First-principles data

amorphous oxide with a metal composition of In:Ga:Zn = 3:1:1, nearest metal to an H on metal at an O vacancy holding two H (charge 0) / r2SCAN (remark: such values missed their lab check, which had only other elements; a learned potential made the glass; some sites aren't minima in HSE06) / unsigned ¹¹⁵In QCC (C_Q), avg. of 6 In sites: 249 MHz / unsigned quadrupolar coupling C_Q of the ¹¹⁵In nucleus, lowest value among 6 sites where the species is In: 124 MHz / maximum magnitude of the ¹¹⁵In quadrupolar coupling constant C_Q over 6 In sites: 366 MHz / SD (1σ) of abs(C_Q) for ¹¹⁵In over 6 In sites: 95 MHz